First-principles data

With DFT (r2SCAN), we obtain for LiCdInSe3 (No. 8) an electron effective mass of 0.18 m₀.

Calculations on ordered Hf0.5Ti0.5Li (No. 99) with DFT (PBEsol) yield an electrical resistivity at 300 K of 41.4 uOhm cm.

Calculations on MnCo5Pt2 (No. 139) with hybrid DFT (HSE06) (remark: doubtful) yield a volume per atom of 13.3 Å^3/atom.

With DFT (PBEsol), we obtain for AgAlSiS4 (No. 82) a ΔEf of -0.73 eV per atom.

Calculations on SrAl2Te4 (No. 97) (-2.25% biaxial strain in the (001) plane, other dimensions held) with hybrid DFT (HSE06) yield a theoretical direct band gap of 2.299 eV.

Calculations on LaLu3S4F4 (No. 44) with DFT (r2SCAN) yield an avg. distance from Lu to its 3 NNs of 2.242 Å.

With DFT (r2SCAN), we obtain for MgHgSeTe (No. 156) a ΔEf of -0.71 eV per atom.

Calculations on MgAgGaTe3 (Cm) with DFT (PBEsol) yield a Debye temperature from elastic constants of 173.2 K.

Calculations on β-ZrSi (No. 63) (+1.2% uniaxial strain along [010]) with DFT (r2SCAN) yield a theoretical energy gap of 0.00 eV. As measured, unstrained ZrSi (B27, Pnma) has a band gap of 0 eV (metallic, no gap).

With MACE-MPA-0 (machine-learned potential), we obtain for Sr4NiPtCu2P4 (Imm2) (remark: without LO-TO splitting) a highest Γ-point phonon frequency of 286 cm-1.

With DFT (PBEsol), we obtain for TaRu2In (Fm-3m) a lowest optical-branch frequency at the BZ center (negative for an imaginary mode) of 139.5 cm-1.

Calculations on Ti4Cu3Hg (I4/mmm) with DFT (r2SCAN) (remark: doubtful: the cells may be in different spin or electronic states, so their differences needn't come from the stated change) yield a DOS within ~0.4 eV of EF of 1.107 states/eV per atom and an energy relative to the composition-weighted average of TiHg and TiCu in their P4/mmm forms of 59.31 meV atom⁻¹.